Task: estimate the r²SCAN result for CuMg2Ni3O6 in Cm, no. 8 (remark: the magnetic order is undecided).
Answer: total magnetic moment per atom 0.08 μB/atom